First-principles data

Q: What does r²SCAN+D3(BJ) give for ordered Sn$_{0.5}$Ge$_{0.5}$S$_{0.5}$Se$_{1.5}$ (No. 8)?
A: The mean electron effective mass is 0.37 m_e.

Task: estimate the HSE06 result for a (010)-oriented ordered Mg$_{0.5}$Zn$_{0.5}$S$_{0.75}$Te$_{0.25}$ surface (No. 8) (d$_{slab}$ = 6.0 Å).
Answer: theoretical band gap 3.4 eV

Q: What does r²SCAN+SOC give for a neutral zirconium interstitial (Zr$_{\mathrm{i}}$) in Zr$_{2}$C (No. 164) (27-atom cell, C-rich growth conditions)?
A: The formation energy is 6.2 eV.

Task: estimate the HSE03 result for a (0001)-oriented Mg$_{3}$YSc$_{3}$ surface (No. 176) (d$_{slab}$ = 5.2 Å) (remark: doubtful: it includes the strain energy of another functional's geometry).
Answer: surface energy 1.0 J/m2

Task: estimate the PBEsol+DMFT result for a (100)-oriented Rh$_{2}$CoSn surface (No. 139) (d$_{slab}$ = 8.0 Å).
Answer: largest lasting moment of a d shell in the paramagnet 1.862 μB and largest instantaneous moment of a d shell 1.988 μB

Q: What does r²SCAN+D3(BJ)-ATM give for a neutral Mg vacancy in MgRuO4 (Pnc2) (24-atom cell, from the pure elements) (remark: doubtful: the cell isn't fully relaxed)?
A: The formation energy is 6.9 eV.

Q: What does PET-OMat-S (machine-learned potential) give for a neutral vacancy on the chromium sublattice (VCr) (next to 2 Co, 4 Cr and 6 Hf) in HfCrCo (No. 38) (supercell size: 36 atoms, reference: pure elements)?
A: The formation energy is 2.5 eV.

Task: estimate the HSEsol result for a (001)-oriented CaIrIn$_{4}$ surface (No. 51) (d$_{slab}$ = 14.9 Å) (remark: doubtful: it includes the strain energy of another functional's geometry).
Answer: surface energy 1.1 J/m2

Task: estimate the PBEsol result for iodine replacing tellurium (ITe) (next to 2 Pb and 4 Sn) in PbSnSTe (No. 1) (substitution level 1/8).
Answer: substitution energy 0.0 eV

Task: estimate the HSE06 result for a (110)-oriented ordered Ta$_{0.375}$Nb$_{0.625}$ surface (No. 123) (d$_{slab}$ = 4.6 Å) (remark: doubtful: it includes the strain energy of another functional's geometry).
Answer: surface energy 2.4 J/m2

Q: What does MACE-MPA-0+D3(BJ) (machine-learned potential) give for Bi$_{3}$SbSe$_{4}$Cl$_{4}$ (No. 8)?
A: The formation energy is -0.8 eV/atom.

Task: estimate the HSE06 result for indium replacing vanadium (In$_{\mathrm{V}}$) (4-fold site) in Sc$_{2}$VO$_{5}$ (No. 82) (substitution level 1/5) (remark: doubtful).
Answer: theoretical widest gap near the Fermi level 2.067 eV

Task: estimate the PET-OMat-S (machine-learned potential) result for ordered Al$_{0.5}$In$_{0.5}$P$_{0.25}$As$_{0.25}$Sb$_{0.5}$ (No. 38).
Answer: bulk modulus 51 GPa

Task: estimate the r²SCAN+SOC result for a (110)-oriented Y$_{5}$CuTe$_{4}$ surface (No. 87) (d$_{slab}$ = 13.4 Å).
Answer: work function 3.4 eV

Task: estimate the r²SCAN result for Zn$_{2}$WO$_{4}$ (No. 15).
Answer: hole mass (harmonic mean over directions) 0.515 m_e

Task: estimate the PBEsol result for a (11$\bar{2}$0)-oriented La$_{2}$Au$_{6}$Al surface (No. 164) (d$_{slab}$ = 6.3 Å).
Answer: work function 4.3 eV